At the ωB97M-V/SMD//B3LYP-D4 level, the first intermediate in the cleavage of the Si–Ge bond of the SiGe cluster model Si(GeH$_{3}$)(OH)$_{2}$-GeH$_{3}$ by HF$_{2}$⁻ in water (4 further explicit waters, etchant at 1 mol/L, associative path; at this point: adduct) shows a Si-Ge Wiberg bond order (bond to the leaving group) of 0.75, an intrinsic atomic orbital charge on the central Si of 1.29 e, an intrinsic atomic orbital charge on the leaving Ge of 0.01 e and a Si-F Wiberg bond order (new bond) of 0.41.

At the ωB97M-V/SMD//B3LYP-D4 level, TS2 for Si–Ge bond cleavage in Si(OH)$_{2}$F-GeH$_{3}$ (SiGe cluster model) by aqueous HF$_{2}$⁻ (3 further explicit waters, etchant at 1 mol/L, associative path; at this point: Si-Ge breaks) shows a Si-Ge Wiberg bond order (bond to the leaving group) of 0.23, an intrinsic atomic orbital charge on the central Si of 1.97 e and an intrinsic atomic orbital charge on the leaving Ge of -0.34 e.

At the ωB97M-V/SMD//B3LYP-D4 level, the first activated complex in the rupture of the Si-Ge bond of the SiGe model cluster Si(GeH$_{3}$)(OH)$_{2}$-GeH$_{3}$ by H2O in aqueous medium (2 further explicit waters, in pure water, associative path; at this point: Si-O forms) shows a Si-Ge Wiberg bond order (bond to the leaving group) of 0.83, an intrinsic atomic orbital charge on the central Si of 1.20 e, an intrinsic atomic orbital charge on the leaving Ge of 0.06 e and a Si-O Wiberg bond order (forming bond) of 0.20.

According to ωB97M-V/SMD//B3LYP-D4, TS1 of Si(GeH$_{3}$)$_{2}$(OH)-GeH$_{3}$ + H2O (Si–Ge scission, NH$_{3}$-assisted, aqueous, SiGe cluster model) (3 further explicit waters, etchant at 1 mol/L, direct path with no adduct; at this point: Si-O forms, Si-Ge breaks and H transfer) has a Si-Ge Wiberg bond order (bond to the leaving group) of 0.69, an intrinsic atomic orbital charge on the central Si of 0.85 e, an intrinsic atomic orbital charge on the leaving Ge of -0.05 e and a Si-O Wiberg bond order (forming bond) of 0.40.

According to ωB97M-V/SMD//B3LYP-D4, the intermediate in the aqueous oxidation of the Si-Ge bond of Si(OH)3-GeH3 (a cluster model of SiGe) by H2O2 with NH3 (3 further explicit waters, etchant at 1 mol/L, its parts already together, multistep oxidation; at this point: adduct) has a Si-Ge Wiberg bond order (bond to the leaving group) of 0.79, an intrinsic atomic orbital charge on the central Si of 1.57 e and an intrinsic atomic orbital charge on the leaving Ge of 0.07 e.

According to ωB97M-V/SMD//B3LYP-D4, the first transition state in the aqueous cleavage of the Si-Ge bond of Si(OH)2-Ge on an edge of a ten-atom cage cut from silicon and capped with H, as on a (100) face, with Si elsewhere (a cluster model of SiGe) by HF2⁻ (3 further explicit waters, etchant at 1 mol/L, associative path; at this point: Si-F forms) has a Si-Ge Wiberg bond order (bond to the leaving group) of 0.80, an intrinsic atomic orbital charge on the central Si of 1.23 e, an intrinsic atomic orbital charge on the leaving Ge of -0.20 e and a Si-F Wiberg bond order (forming bond) of 0.20.

At the ωB97M-V/SMD//B3LYP-D4 level, Si(OH)$_{2}$F-GeH$_{3}$ (SiGe cluster model) + F⁻ at TS1 of aqueous Si-Ge bond cleavage (3 further explicit waters, etchant at 1 mol/L, associative path; at this point: Si-F forms) shows a Si-Ge Wiberg bond order (bond to the leaving group) of 0.88, an intrinsic atomic orbital charge on the central Si of 1.61 e, an intrinsic atomic orbital charge on the leaving Ge of 0.13 e and a Si-F Wiberg bond order (forming bond) of 0.15.

At the ωB97M-V/SMD//B3LYP-D4 level, the aqueous-phase intermediate of the oxidation of Si(GeH$_{3}$)(SiH$_{3}$)(OH)-GeH$_{3}$, a SiGe cluster model, at its Si-Ge bond by H$_{2}$O$_{2}$ (3 further explicit waters, etchant at 1 mol/L, multistep oxidation; at this point: adduct) shows a Si-Ge Wiberg bond order (bond to the leaving group) of 0.74, an intrinsic atomic orbital charge on the central Si of 0.77 e and an intrinsic atomic orbital charge on the leaving Ge of 0.00 e.

According to ωB97M-V/SMD//B3LYP-D4, the intermediate in the aqueous oxidation of the Si-Ge bond of SiH2(GeH3)-GeH3 (a cluster model of SiGe) by HO2⁻ (1 further explicit water, etchant at 1 mol/L, multistep oxidation; at this point: adduct) has a Si-Ge Wiberg bond order (bond to the leaving group) of 0.91, an intrinsic atomic orbital charge on the central Si of 0.59 e, an intrinsic atomic orbital charge on the leaving Ge of 0.15 e and a Si-O Wiberg bond order (new bond) of 0.40.

At the ωB97M-V/SMD//B3LYP-D4 level, the intermediate of Si-Ge bond oxidation by HO$_{2}$⁻ in water, computed on the Si(OH)$_{3}$-Ge(GeH$_{3}$)$_{3}$ cluster model of SiGe (3 further explicit waters, etchant at 1 mol/L, multistep oxidation; at this point: adduct) shows a Si-Ge Wiberg bond order (bond to the leaving group) of 0.75, an intrinsic atomic orbital charge on the central Si of 1.60 e and an intrinsic atomic orbital charge on the leaving Ge of -0.22 e.

According to ωB97M-V/SMD//B3LYP-D4, the first transition state in the aqueous cleavage of the Si-Ge bond of Si(GeH3)(OH)F-GeH3 (a cluster model of SiGe) by water (3 further explicit waters, in pure water, associative path; at this point: Si-O forms and 2 H transfers) has a Si-Ge Wiberg bond order (bond to the leaving group) of 0.88, an intrinsic atomic orbital charge on the central Si of 1.23 e, an intrinsic atomic orbital charge on the leaving Ge of 0.13 e and a Si-O Wiberg bond order (forming bond) of 0.53.

According to ωB97M-V/SMD//B3LYP-D4, the first intermediate in the cleavage of the Si–Ge bond of the SiGe cluster model Si(GeH$_{3}$)(OH)F-GeH$_{3}$ by OH⁻ in water (3 further explicit waters, etchant at 1 mol/L, associative path; at this point: adduct) has a Si-Ge Wiberg bond order (bond to the leaving group) of 0.88, an intrinsic atomic orbital charge on the central Si of 1.23 e and an intrinsic atomic orbital charge on the leaving Ge of 0.12 e.